Au at the Σ3 (112)[1-10] symmetric tilt grain boundary in fcc Cu, one solute atom per 0.63 nm²; r2SCAN (remark: this method missed its lab check); segregation energy from a substitutional site in bulk Cu (negative if bound) (most stable site): -0.23 eV